## Ag₂HgPbSe₂Te₂ in Fmm2
HISS results
calculated band gap E_g: 0.00 eV

## zinc-blende indium antimonide in F-43m
HISS results
calculated minimum direct band gap: 0.754 eV
lab value: band gap = 0.18 eV (cubic, 300 K)